1. cassiterite (SnO$_2$), N-on-O substitution (NO), charge +1, spin 1, about Cs symmetry, nucleus: Sn with 5 O at 2.00 to 2.07 Å and 1 N at 2.16 Å, 2.16 Å from the atom with the most spin: HSE06 (remark: this charge is never the stable one; the isotropic part lacks core polarization) A(¹¹⁹Sn) principal value (smallest in magnitude) 196 MHz, principal ¹¹⁹Sn hyperfine coupling constant of intermediate magnitude 196 MHz, A(¹¹⁹Sn) principal value (largest in magnitude) 201 MHz